DFT results

Q: What does r2SCAN+rVV10 give for the orthorhombic Sn₄In₂NiSc₂ (110) surface (Cmmm) (no spin)?
A: The surface energy per unit area is 1.14 J/m².

Task: estimate the r²SCAN result for the tetragonal Ta₂B (110) surface (I4/m).
Answer: surface energy per unit area 3.52 J/m²

Task: estimate the r2SCAN+rVV10 result for the orthorhombic SnSr₂ (210) surface (Pnma).
Answer: surface energy per unit area 0.72 J/m²

Task: estimate the r2SCAN+rVV10 result for the (201) surface of Cs5Bi4 (C2/m).
Answer: surface energy per unit area 0.26 J/m²

Q: What does r2SCAN+D4 give for the rhombohedral GeSb₂Se₄ (0001) surface (R-3m)?
A: The surface energy per unit area is 0.13 J/m².

Q: What does r²SCAN give for the tetragonal Ti₄N₅ (130) surface (I4/m)?
A: The surface energy per unit area is 1.27 J/m².

Task: estimate the r²SCAN result for the (011) surface of Li2Mg6Al (Fmmm).
Answer: surface energy per unit area 0.77 J/m²

Q: What does r²SCAN give for the orthorhombic ZnCd₂₄Mg₇Te₃₂ (113) surface (Fmm2)?
A: The surface energy per unit area is 0.42 J/m².

Q: What does r2SCAN+rVV10 give for the monoclinic ZrIn₃₁Te₁₆S₃₂ (001) surface (Cm)?
A: The surface energy per unit area is 0.49 J/m².

Task: estimate the r2SCAN+rVV10 result for the (12-32) surface of Ba4CoO6 (R-3c) (no spin).
Answer: surface energy per unit area 0.81 J/m²

Q: What does r²SCAN give for the trigonal Hf₂N₂S (0001) surface (P-3m1)?
A: The surface energy per unit area is 1.13 J/m².

Q: What does r²SCAN give for the orthorhombic SnSc₅ (130) surface (Cmcm)?
A: The surface energy per unit area is 1.23 J/m².

Task: estimate the r2SCAN+rVV10 result for the orthorhombic HfGeTe₃ (001) surface (Pnma).
Answer: surface energy per unit area 0.16 J/m²

Q: What does r²SCAN give for the (0001) surface of Ti3Fe2Si3 (P63/mcm)?
A: The surface energy per unit area is 2.09 J/m².

Task: estimate the r²SCAN result for the triclinic WGa₇Si₈O₂₈ (11-1) surface (P1).
Answer: surface energy per unit area 1.08 J/m²

Q: What does r²SCAN give for the (010) surface of Hf5Ge4 (Pnma)?
A: The surface energy per unit area is 1.56 J/m².